Task: estimate the r²SCAN result for Cu6ZnAl3 intermetallic (P2_1/m).
Answer: incompressibility 141 GPa

Q: What does isotropic Eliashberg theory in PBEsol give for TiCu5 (F-43m)?
A: The isotropic Eliashberg Tc is 7.5 K.

Q: What does r²SCAN, with HSE06's ε∞ give for Li3Ta4O12 (lithium tantalum oxide) (P1)?
A: The maximum phonon frequency ω_max at Γ (with NAC) is 939 cm⁻¹ and the width of the negative-permittivity region between 770 and 1250 cm⁻¹ is 48.7 cm⁻¹.

Q: What does r²SCAN+rVV10 give for the Ag2HgSiTe3S (010) surface (Cm)?
A: The surface energy σ is 0.4 J/m².

Task: estimate the r²SCAN with the coupling to phonons result for TaTc intermetallic (Pm-3m).
Answer: r2SCAN Sommerfeld coefficient 1.12 mJ/(mol K²)

Task: estimate the HSE06 with independent particles result for Cu2SiS3 (Cmc2_1).
Answer: ion-clamped IPA dielectric constant computed on HSE06 bands 6.43 and HSE06 absorption coefficient at 248 nm 63.80 per μm

Task: estimate the r²SCAN result for YPdAl4Ge2 (yttrium palladium aluminum germanide) (R-3m).
Answer: enthalpy of formation -0.6 eV per atom

Q: What does TASK give for BaY3F11 (barium yttrium fluoride) (P-1)?
A: The calculated offset of the lowest direct gap above the band gap from the TASK meta-GGA is 0.02 eV.

Task: estimate the HSE06 with spin-orbit coupling where it matters, at 300 K result for MgZn2Se3 (Cc).
Answer: electron density-of-states effective mass (HSE06) 0.16 mₑ

Task: estimate the Boltzmann equation in r²SCAN+U, with Ba's mass set to 39.1 result for BaNi2(AsO4)2 (R-3) (temperature: 300, mass of: Ba, mass: 39.1) (remark: without scattering by spins).
Answer: b-axis lattice thermal conductivity κl at T = 300 K from Boltzmann transport theory in r2SCAN+U, with one element assigned a different mass 5.77 W/m·K and c-axis lattice thermal conductivity at 300 K from the Boltzmann transport equation in r2SCAN+U with the atomic mass of one element modified 2.17 W/m·K

Q: What does r²SCAN+rVV10 give for Zr3BiTe (zirconium bismuth telluride) (P4/nmm)?
A: The max. atomic moment is 0.53 μB, the magnetization is 0.00 T, the absolute value of the spin polarization at EF is 0.00 % and the energy of the lowest non-ferromagnetic order relative to the ferromagnetic state is -14 meV per magnetic atom.

Q: What does r²SCAN give for VFeCo4Ga2 intermetallic (R-3m)?
A: The shear modulus is 102 GPa and the modulus of elasticity in tension is 261 GPa.

Q: What does r²SCAN give for Li4Sc2O5 (lithium scandium oxide) (Cmmm)?
A: The calculated band-gap energy is 4.0 eV.

Task: estimate the Meep, on r²SCAN result for MnCu4In (P63mc).
Answer: polarization extinction ratio (PER) of the wire grid at 365 nm 23.5 dB and transmission of the wire grid at 365 nm 66 %

Task: estimate the a fit to the RPA's screening (on r²SCAN's bands) result for BiScO3 (bismuth scandium oxide) (C2/c).
Answer: range-separation parameter of the model dielectric function 1.37 Å⁻¹

Task: estimate the r²SCAN result for the CsLa2Ti2NbO10 (001) surface (P4mm) (remark: may be polar).
Answer: surface energy σ 1.2 J/m²